Calculated properties

compound; system; method; remark; intrinsic E_c from the steepest slope of the path (forward) [MV/cm]; intrinsic coercive field from max. dE/dP along the path, backward switching [MV/cm]
Hf0.5Zr0.5O2:Sn (Pca2₁, Sn on 18.8% of cation sites); fully relaxed at zero stress, one Hf13Zr13Sn6O64 special quasirandom structure, uniform switching path that exchanges the polar and spacer layers; r²SCAN+rVV10; "this method missed its lab check; real films switch at far lower fields"; 6.7; 7.8
polar orthorhombic (Pca21) Hf0.5Zr0.5O2 with Y on 6.25% of the cation sites, compensating vacancies on 1.56% of the O sites and uncompensated vacancies on 1.56% of the O sites; stress-free, one quasi-random Hf15Zr15Y2O62 cell, uniform polarization reversal through the tetragonal structure; GGA-PBEsol; "the same calculation in r2SCAN+rVV10 missed its lab check; real films switch at far lower fields"; 9.4; 7.2